r2SCAN+rVV10 run on ZrTiTe3 (space group Cmc21) finished: zirconium site moment = 0.27 Bohr magnetons, titanium site moment = 1.18 Bohr magnetons